Simulation summary

Compound, Space group, Case, Theory, Remark, Result
diamond cubic silicon, "Fd-3m, #227", "boron–gold defect pair (B_Si–Au_Si), spin-1 center in the 0 charge state, symmetry close to C1", DD-PBE0 on HSE06 geometries, the ground state is unsure, total spin population on the Au atoms 0.29 electrons; total spin population on the B atoms 0.29 electrons; total spin population on the Si atoms 1.41 electrons
wurtzite zinc oxide, -, "gold atom occupying a zinc lattice site, q = 0, S = 1/2, approximate Cs symmetry", HSE06, -, total spin population on the Au atoms 0.48 electrons; total spin population on the O atoms 0.49 electrons; total spin population on the Zn atoms 0.03 electrons
monoclinic hafnium oxide, -, "gold atom occupying a hafnium lattice site, spin-1/2 center with charge 0 and roughly C1 symmetry", PBEsol on HSE06 geometries, this charge is never the stable one, total spin population on the Au atoms 0.02 electrons; total spin population on the Hf atoms -0.02 electrons; total spin population on the O atoms 1.00 electrons